Computed values

compound	symmetry	method	result
RhSe	R3m	DFT-r2SCAN	bare Drude plasma energy 3.25 eV; lowest bare plasma energy over all polarisations 2.44 eV; lowest plasmon excitation energy 8.67 eV; solar absorptivity of the opaque material 46 %; visible transmittance T_vis at a film thickness of 10 nm 23 %; hyperbolic bandwidth 0.00 eV
Y3Ag4Ga2	C2/m	DFT-r2SCAN	bare Drude plasma energy 3.95 eV; lowest bare plasma energy over all polarisations 3.57 eV; lowest plasmon excitation energy 12.21 eV; quasi-static Q_LSPR (−ε_1/ε_2) at 633 nm 0.68; solar absorptivity of the opaque material 38 %; visible transmittance T_vis at a film thickness of 10 nm 43 %
Sr2NiCuAl4	Amm2	DFT-r2SCAN	bare Drude plasma energy 4.25 eV; lowest bare plasma energy over all polarisations 3.48 eV; lowest plasmon excitation energy 12.50 eV; quasi-static Q_LSPR (−ε_1/ε_2) at 633 nm 0.01; solar absorptivity of the opaque material 43 %; visible transmittance T_vis at a film thickness of 10 nm 36 %
MgZr2Nb	C2/m	DFT-r2SCAN	bare Drude plasma energy 4.33 eV; lowest bare plasma energy over all polarisations 3.69 eV; lowest plasmon excitation energy 16.76 eV; quasi-static Q_LSPR (−ε_1/ε_2) at 633 nm 0.28; solar absorptivity of the opaque material 35 %; visible transmittance T_vis at a film thickness of 10 nm 20 %
Sc2MnInC	P4/mmm	DFT-r2SCAN	bare Drude plasma energy 3.27 eV; lowest bare plasma energy over all polarisations 2.83 eV; lowest plasmon excitation energy 14.15 eV; solar absorptivity of the opaque material 52 %; visible transmittance T_vis at a film thickness of 10 nm 28 %; hyperbolic bandwidth 0.00 eV
VMoRh6	P4/mmm	DFT-r2SCAN	bare Drude plasma energy 5.63 eV; lowest plasmon excitation energy 9.61 eV; quasi-static Q_LSPR (−ε_1/ε_2) at 633 nm 0.09; solar absorptivity of the opaque material 27 %; visible transmittance T_vis at a film thickness of 10 nm 5 %; hyperbolic bandwidth 0.00 eV
AgAu4Zn3	P4/mmm	DFT-r2SCAN	bare Drude plasma energy 8.56 eV; lowest bare plasma energy over all polarisations 8.20 eV; quasi-static Q_LSPR (−ε_1/ε_2) at 633 nm 1.9; solar absorptivity of the opaque material 17 %; visible transmittance T_vis at a film thickness of 10 nm 37 %; hyperbolic bandwidth 0.00 eV
Fe4Pt5Zn	P4/mmm	DFT-r2SCAN	bare Drude plasma energy 6.48 eV; lowest bare plasma energy over all polarisations 6.08 eV; solar absorptivity of the opaque material 37 %; visible transmittance T_vis at a film thickness of 10 nm 17 %; hyperbolic bandwidth 0.00 eV; average interband ε₂ between 800 and 2500 nm 19